{"compound": "Cd4Co", "space_group": "I4/m, tetragonal", "system": "+2.25% (001) biaxial strain", "method": "DFT (r2SCAN)", "remark": "doubtful", "calculated Eg [eV]": 0.00}
{"compound": "LiS", "space_group": "P-1, triclinic", "method": "PBEsol+D3(BJ)", "calculated Eg [eV]": 1.45}
{"compound": "Lu4NO3", "space_group": "Pm-3m, cubic", "method": "DFT (r2SCAN)", "calculated Eg [eV]": 0.00}
{"compound": "As2Mg", "space_group": "I4_122, tetragonal", "system": "applied [110]–[001] shear of +5.4%", "method": "PBEsol+D3(BJ)", "calculated Eg [eV]": 0.70}
{"compound": "Cu2Ni3Y", "space_group": "P6/mmm, hexagonal", "method": "WC", "calculated Eg [eV]": 0.00}
{"compound": "In2S2SeTeZn", "space_group": "P1, triclinic", "method": "r²SCAN0", "calculated Eg [eV]": 2.75}
{"compound": "Ag2BaSiTe4", "space_group": "I222, orthorhombic", "method": "DFT (r2SCAN)", "remark": "doubtful: the gap is so narrow that the bands may be crossed or inverted", "calculated Eg [eV]": 0.04}
{"compound": "Cs2F6LiNa3", "space_group": "C2, monoclinic", "method": "DFT (PBEsol)", "calculated Eg [eV]": 5.91}
{"compound": "Mg2O4Si", "space_group": "P-3m1, trigonal", "system": "+0.5% (0001) biaxial strain", "method": "DFT (PBEsol)", "calculated Eg [eV]": 4.64, "experiment": "unstrained Mg2O4Si (forsterite, olivine, Pnma): band gap = 8.8 eV (approximate)"}
{"compound": "BaIn3Zn", "space_group": "I-4m2, tetragonal", "method": "HISS", "calculated Eg [eV]": 0.00}
{"compound": "Hg2SnTe4Zn", "space_group": "P-4m2, tetragonal", "method": "hybrid DFT (HSE06)", "calculated Eg [eV]": 0.47}
{"compound": "Ti3Pb", "space_group": "Cmcm", "method": "BEEF-vdW", "calculated Eg [eV]": 0.00}
{"compound": "LuSi", "space_group": "Cmcm, orthorhombic", "system": "keeping the ScSi lattice", "method": "HSE12s+SOC", "calculated Eg [eV]": 0.00, "experiment": "unstrained LuSi (Cmcm): band gap = 0 eV (metallic, no gap)"}
{"compound": "CuSnF6", "space_group": "P-1", "system": "-1.5% uniaxial strain along [010]", "method": "hybrid DFT (HSE06)", "calculated Eg [eV]": 4.31}
{"compound": "CuZn2GaS4", "space_group": "I-4", "method": "HISS", "calculated Eg [eV]": 3.14}
{"compound": "CGaOY", "space_group": "P6_3mc, hexagonal", "method": "WC", "calculated Eg [eV]": 1.64}
{"compound": "2H-Te2W", "system": "+1.6% [0001] uniaxial strain, lateral dimensions fixed", "method": "vdW-DF-cx", "calculated Eg [eV]": 0.76, "experiment": "Te2W (1T'): band gap = 0.06 eV (monolayer, film, epitaxial, approximate, spin-orbit gap, STS and ARPES)"}
{"compound": "Ti2As2TeSe", "space_group": "Imm2", "method": "PBEsol+DMFT", "calculated Eg [eV]": 0.00}
{"compound": "V3CoIr2", "space_group": "C2/m", "method": "HSE12s", "calculated Eg [eV]": 0.00}
{"compound": "Ga3AlAsSb3", "space_group": "Pmm2", "system": "+2.4% biaxial strain in the (100) plane", "method": "DFT-LDA", "calculated Eg [eV]": 0.00}
{"compound": "Al3Ga2InSb6", "space_group": "P3m1, trigonal", "method": "PBEsol+D3(BJ)", "calculated Eg [eV]": 0.22}
{"compound": "B4CaTi", "space_group": "P6/mmm, hexagonal", "method": "hybrid DFT (HSE06)", "calculated Eg [eV]": 0.00}
{"compound": "Y3Zn2CdIn6", "space_group": "C2/m", "method": "BLYP", "calculated Eg [eV]": 0.00}
{"compound": "CaH6Mg2", "space_group": "P4/mmm, tetragonal", "method": "vdW-DF-C09", "calculated Eg [eV]": 2.58}